Computed values

Formula	Symmetry	System	Functional	Result
AgCuIn2Se2Te2(110) surface	No. 5	Cu-terminated, with Se beneath and, on the other side, Te-terminated, with In beneath	r2SCAN+rVV10	averaged surface energy E_surf 0.47 J m⁻²; isotropic part of the mean tensile surface stress 0.1 N/m
Mo2Si	I4/mcm	(110) surface, ending in half a plane of Mo over 2 Si and, on the other side, ending in half a plane of Mo over 2 Mo	DFT (r2SCAN)	averaged surface energy E_surf 2.90 J m⁻²; isotropic part of the mean tensile surface stress 2.9 N/m
ScCuGe	P-62m	(11-21) surface, ending in 2 Ge over 2 Sc and, on the other side, ending in CuGe over Sc	DFT (r2SCAN)	averaged surface energy E_surf 1.48 J m⁻²; isotropic part of the mean tensile surface stress 0.9 N/m
YAgSn	P63mc	(10-12) surface, ending in Ag over Sn and 2 Y and, on the other side, ending in Sn over Ag and 2 Y	DFT (r2SCAN)	averaged surface energy E_surf 1.12 J m⁻²; isotropic part of the mean tensile surface stress 0.9 N/m
LaPd5(0001) surface	No. 191	terminated by 3 Pd, with LaPd2 beneath and, on the other side, LaPd2-terminated, with 3 Pd beneath	DFT (r2SCAN)	averaged surface energy E_surf 1.52 J m⁻²; isotropic part of the mean tensile surface stress 1.4 N/m
ordered Mg0.25Cd0.5Zn0.25Se(102) surface	No. 82	Se-terminated, with MgCd2ZnSe3 beneath and, on the other side, MgCd2ZnSe3-terminated, with Se beneath	r2SCAN+rVV10	averaged surface energy E_surf 0.53 J m⁻²; isotropic part of the mean tensile surface stress 0.2 N/m
Ca2PdPtSn4(100) surface	No. 38	Sn-terminated, with CaPt beneath and, on the other side, Sn-terminated, with CaPd beneath	DFT (r2SCAN)	averaged surface energy E_surf 0.77 J m⁻²; isotropic part of the mean tensile surface stress 1.6 N/m
L21 FeRu2Sn(111) surface	-	Ru-terminated, with Fe beneath and, on the other side, Sn-terminated, with Ru beneath	DFT (r2SCAN)	averaged surface energy E_surf 2.43 J m⁻²; isotropic part of the mean tensile surface stress 3.4 N/m
ordered Ge0.3125Si0.6875(001) surface	No. 1	Ge-terminated, with Si, Ge and Ge beneath and, on the other side, Si-terminated, with Ge, Si and Ge beneath	DFT (r2SCAN)	averaged surface energy E_surf 1.48 J m⁻²; isotropic part of the mean tensile surface stress 1.7 N/m
Ca2GaO6Ru(001) surface	No. 14	Ca2O2-terminated, with 2 O beneath and, on the other side, terminated by 2 O, with GaRu beneath	DFT (r2SCAN)	averaged surface energy E_surf 1.40 J m⁻²; energy of filled surface states above the top of the valence band 0.40 eV; isotropic part of the mean tensile surface stress 1.6 N/m
Ba3SrIrO6	R-3c	(10-11) surface, ending in O over BaSr and, on the other side, ending in Ba over O	DFT (r2SCAN)	averaged surface energy E_surf 1.02 J m⁻²; isotropic part of the mean tensile surface stress 0.5 N/m
AgCuHgSnS4	I-4	(101) surface, ending in half a plane of Hg over S	DFT (r2SCAN)	averaged surface energy E_surf 0.38 J m⁻²; isotropic part of the mean tensile surface stress -0.2 N/m
PdScZn(010) surface	No. 63	terminated by 2 Zn, with Pd beneath and, on the other side, Pd-terminated, with Sc beneath	DFT (r2SCAN)	averaged surface energy E_surf 1.46 J m⁻²; isotropic part of the mean tensile surface stress 1.1 N/m
MgSn3Te4	P4/mmm	(100) surface, ending in half a plane of Sn2Te2 over MgSnTe2	r2SCAN+rVV10	averaged surface energy E_surf 0.49 J m⁻²; isotropic part of the mean tensile surface stress 0.3 N/m
Sc5SbSe5	C2/m	(20-1) surface, ending in Sc3SbSe2 over Sc2Se3 and, on the other side, ending in Sc2Se3 over Sc3SbSe2	DFT (r2SCAN)	averaged surface energy E_surf 0.51 J m⁻²; isotropic part of the mean tensile surface stress 1.4 N/m
CuAlTeSe	Cc	(11-1) surface, ending in Cu over Se and, on the other side, ending in Te over Al, Te and Al	DFT (r2SCAN)	averaged surface energy E_surf 0.44 J m⁻²; isotropic part of the mean tensile surface stress 0.0 N/m